| Formula | Space group | System | Theory | Remark | Result |
|---|---|---|---|---|---|
| PtSn4-type Sn₄Ir | - | - | r2SCAN+SOC | doubtful | density of states within about 0.2 eV of the Fermi level 0.415 states/eV per atom |
| (110)-oriented PbGe surface | F4̄3m, No. 216 | 11.4 Å thin film | LDA | doubtful | density of states within about 0.2 eV of the Fermi level 0.278 states/eV per atom |
| (101)-oriented Mn₂LaSi₂ surface | I4/mmm, No. 139 | 7.4 Å thin film | LDA | - | density of states within about 0.2 eV of the Fermi level 0.823 states/eV per atom; spin polarisation near the Fermi level -5.23 %; largest spin moment on one atom 3.029 μB |
| (100)-oriented SnSi₂CGe₂ surface | Imm2, No. 44 | 7.7 Å thin film | WC | doubtful | density of states within about 0.2 eV of the Fermi level 0.230 states/eV per atom |
| TiNbB2 | Amm2 | (010) surface, 4.9 Å film | LDA | - | density of states within about 0.2 eV of the Fermi level 0.993 states/eV per atom |
| NbSi₂ | - | thin (0001)-oriented layer, thickness ≈ 9 Å, Ta substituted for the outermost Nb | PBEsol | - | density of states within about 0.2 eV of the Fermi level 0.769 states/eV per atom |
| BiLa | - | thin (001)-oriented layer, ≈10-Å-thick layer | PBE | doubtful | density of states within about 0.2 eV of the Fermi level 0.101 states/eV per atom |
| InGaSbBi | R3m, No. 160 | - | PBE+D3(BJ) | - | density of states within about 0.2 eV of the Fermi level 0.092 states/eV per atom |
| (010)-oriented NiPdGeSi surface | Pmn2₁, No. 31 | 11.1 Å thin film | LDA | - | density of states within about 0.2 eV of the Fermi level 0.452 states/eV per atom |
| HfZrTiSe6 | P312 | - | LDA | doubtful | density of states within about 0.2 eV of the Fermi level 0.191 states/eV per atom |
| Zr3CN2 | Immm | (001) surface, 4.9 Å film | PBE | - | density of states within about 0.2 eV of the Fermi level 0.320 states/eV per atom |
| (110)-oriented CrZrHfN₃ surface | I4mm, No. 107 | 6.7 Å thin film | PBE | - | density of states within about 0.2 eV of the Fermi level 0.311 states/eV per atom; largest spin moment on one atom 2.699 μB |
| (100)-oriented ordered TiSi₁.₅Ge₀.₅ surface | C2, No. 5 | 6.4 Å thin film | PBE | - | density of states within about 0.2 eV of the Fermi level 0.658 states/eV per atom |
| (110)-oriented Al₃CoPtIr surface | P4mm, No. 99 | 8.1 Å thin film | PBEsol | - | density of states within about 0.2 eV of the Fermi level 0.619 states/eV per atom |
| (110)-oriented fcc Cu surface | - | 5.0 Å thin film | r2SCAN+rVV10 | - | density of states within about 0.2 eV of the Fermi level 0.336 states/eV per atom |
| Ru | - | thin (111)-oriented layer, thickness ≈ 11 Å, Cu substituted for the outermost Ru | PBE | - | density of states within about 0.2 eV of the Fermi level 0.927 states/eV per atom |